Computed values

| Compound | Space group | Case | Theory | Remark | Result |
|---|---|---|---|---|---|
| WGe₂SiO₈ | Immm | - | DFT-PBE | - | density 6.750 g/cm³; mean distance to the nearest neighbour 1.878 Å; lattice constant a 5.966 Å; lattice constant b 6.286 Å; lattice constant c 6.365 Å; mean distance from the W site to its 6 nearest neighbours 1.986 Å |
| HfRhGe | P-62m | -2% biaxial strain in the (0001) plane | DFT-PBEsol | doubtful | energy relative to the unstrained cell 9.283 meV/atom |
| monoclinic CDP | P2₁/m | ε_biax = -0.75% in the (001) plane | HSE06@PBE | - | calculated band gap 6.92 eV |
| Sr₂ZrTiO₆ | P4mm | - | MS2 | doubtful: it includes the strain energy of another functional's geometry | energy relative to the Pmm2 structure -1.25 meV/atom |